Computed values

CaLaH5 (space group R3m); PBEsol; frequency of the most intense infrared-active mode 621 cm⁻¹; IIR of the most intense line 9166 km/mol per formula unit; summed intensity of all IR-active modes per unit volume 219.66 km/mol per Å³; ratio of strongest-line to total infrared intensity (I_max/I_tot) 51 %; highest Γ-point phonon frequency without LO–TO splitting 1133 cm⁻¹